DFT results

Crystal, Symmetry, System, Method, Average DOS within approximately ±0.2 eV of the Fermi level [states/eV per atom], Total energy per atom referenced to zero strain [meV atom⁻¹], avg. in-plane stress (+ = tension) [GPa]
Zr2CoNi3Ge3, No. 38, +2% biaxial strain in the (001) plane, GGA-PBEsol, 0.731, 11.68, 6.433